r²SCAN+rVV10 run on Mo₂S₃Se (space group Pm) finished: ΔEf = -0.84 eV per atom
BLYP run on La₂MgCa (space group Fm3̄m) finished: lowest Γ-point phonon frequency excluding acoustic modes (imaginary reported as negative) = 88.16 cm⁻¹
GGA-PBEsol run on Ga₂YGe₂ (space group I4/mmm) (remark: doubtful: the cell is unstable against strain in DFT) finished: single-crystal elastic constant C11 = 107.2 GPa, single-crystal elastic constant C12 = 76.21 GPa, single-crystal elastic constant C13 = 40.22 GPa, single-crystal elastic constant C33 = 160.3 GPa, single-crystal elastic constant C44 = 11.14 GPa
GGA-PBEsol run on ZnNiPtCd (space group I4̄m2) finished: single-crystal elastic constant C13 = 151.5 GPa, single-crystal elastic constant C33 = 207.7 GPa, single-crystal elastic constant C44 = 67.67 GPa, direction-averaged ωp = 6.411 eV, intraband plasma frequency ωp (E ∥ ab) = 5.653 eV, c-axis unscreened plasma energy = 7.706 eV
MS-B86bl run on BaPdZnAs2 (space group I-4m2) finished: mean atomic volume = 22.1 A^3/atom
r²SCAN run on SnSi₂Ge (space group Cm) finished: ΔEf = 0.09 eV per atom
GGA-PBEsol run on PtBa₃O₄ (space group I4/mmm) finished: B0 = 93 GPa
SevenNet-l3i5 (machine-learned potential) run on Cr₂Ba₂OSe₂F₂ (space group I4/mmm) (remark: not the ground state) finished: single-crystal elastic constant C44 = 21.41 GPa, νH = 0.347, longitudinal wave velocity of the polycrystalline aggregate = 4.519 km/s, vt (polycrystal) = 2.188 km/s, ΘD (elastic) = 268.4 K
PBEsol+SOC run on Mo₂WS₂Se₄ (space group Cm) finished: theoretical minimum vertical band gap = 1.234 eV
r²SCAN run on L12 Co₃Nb finished: mean atomic volume = 11.7 A^3/atom
PBEsol+D3(BJ) run on GeSiC₂ (space group P4̄m2), under biaxial strain of +1% in the (001) plane finished: theoretical minimum vertical band gap = 1.784 eV
r²SCAN+D4+SOC run on In₅As₄Sb (space group R3m) finished: mean atomic volume = 29.5 A^3/atom
GGA-PBEsol run on RuNa₂I₆ (space group R3̄) (remark: doubtful: it includes the strain energy of another functional's geometry) finished: ΔEf = -0.73 eV per atom
r²SCAN run on GaAl₄Sb₄As (space group Imm2) finished: hole effective mass (harmonic mean over directions) = 0.185 m₀
GGA-PBEsol run on Sn₄Sr₄AsP₃ (space group Cm) finished: ΔEf = -0.65 eV per atom
LDA run on CuScOTe (space group P4/nmm) finished: mean atomic volume = 15.7 A^3/atom